crystal & symmetry & system & theory & remark & net magnetic moment μ [μB/atom] \\
\hline
iron oxychloride & Pmmn & - & DFT (LDA) & - & 1.3 \\
L12 Pd₃Fe(111) surface & - & t_film = 4.4 Å & DFT-PBEsol & - & 1.0 \\
CdMnCl4 & C2/m & sheet, 2 layers & rev-vdW-DF2 & - & 0.8 \\
NaGdSSe & R3m & - & DFT-PBEsol & - & 1.8 \\
alpha-Sr₂CrO₄(001) surface & - & t_film = 6.4 Å & DFT-PBEsol & - & 0.3 \\
FeNiB & Ima2 & (010) surface, 10.0 Å film & DFT (LDA) & - & 0.8 \\
KMnS2 & C2/c & (001) surface, 7.3 Å film & RPBE+U & - & 1.0 \\
NaMnP & P4/nmm & - & DFT-PBE & - & 0.5 \\
CoCu(11-20) surface & P-6m2 & t_film = 6.1 Å & DFT-PBEsol & - & 0.9 \\
vanadium dioxide & - & film with its surfaces parallel to the (100) planes, ~9 Å thick, outermost O replaced by Se & PBEsol+U & - & 0.4 \\
manganese phosphorus trisulfide & C2/m & 2D slab, number of layers: 2 & DFT (LDA) & not the ground state & 1.0 \\
Co4Cu & Immm & (001) surface, 6.1 Å film & DFT (LDA) & - & 1.3 \\